[PBE0-D3(BJ)//ωB97X-D3(BJ)] process PFBr2(g) + e⁻ → PFBr(g) + Br⁺(g) + 2e⁻ (remark: not checked against measurements): thermochemical threshold Eth(0 K) = 14.52 eV